Simulation summary

Calculations on the dissociation of adsorbed Cu(CH₃NC(CH₃)NCH₂) into adsorbed Cu and adsorbed CH₃NC(CH₃)NCH₂ on Al-terminated θ-CuAl₂(001) with harmonic transition-state theory on optB88-vdW//rev-vdW-DF2 (remark: the same calculation in rev-vdW-DF2 missed its lab check on barriers; the surface itself rearranges; no saddle, as the path falls straight to the products) yield a 300 °C reverse rate constant per site at unit coverages, log10(k/s⁻¹) of 8.4.

Calculations on the reaction SiH2OC(CF3)(CHC(CF3)(O))* → hfac* + SiH2* on Ir(211) (hfac: hexafluoroacetylacetonate) with harmonic transition-state theory on optB88-vdW//rev-vdW-DF2 (remark: the same calculation in rev-vdW-DF2 missed its lab check on barriers) yield a 300 °C reverse rate constant per site at unit coverages, log10(k/s⁻¹) of 2.6.